## MgHF (I212121, no. 24)
PBEsol results
one-third of the trace of the high-frequency dielectric tensor: 1.666
isotropically averaged refractive index n(λ → ∞): 1.291

## Au3NbSe2Te2 (Cmm2, no. 35)
r²SCAN results
average electron effective mass: 0.33 m0

## Ca2TaNbO7 (Cm, no. 8)
r²SCAN results
average volume per atom: 16.0 Å³/atom

## ZnCd2C3N6 (C2/m, no. 12), biaxially strained by -1% in the (010) plane
r²SCAN results
length of lattice vector a: 5.907 Å
unit cell dimension b: 10.46 Å
lattice constant c: 5.122 Å
mass per unit volume: 4.664 g/cm^3
mean nearest-neighbour distance: 1.491 Å
shortest Cd nearest-neighbour distance: 2.340 Å

## CdSnZn2Te4 (I-4, no. 82), -0.75% axial strain in the [001] direction
vdW-DF2 results
average volume per atom: 38.2 Å³/atom

## HgGeCl6 (R-3, no. 148)
PBEsol results
remark: doubtful: two programs disagree under PBEsol
shear sound speed (polycrystalline): 1.115 km s⁻¹
Debye temperature from elastic constants: 131.7 K

## PbSnSSe (P2/m, no. 10), biaxially strained by +1.6% in the (010) plane, cell otherwise fixed
MACE-MPA-0 (machine-learned potential) results
softest optical mode frequency at q = 0 (negative if unstable): -92.74 cm⁻¹

## Ti3TaC (Pm-3m, no. 221)
SevenNet-l3i5 (machine-learned potential) results
average volume per atom: 14.9 Å³/atom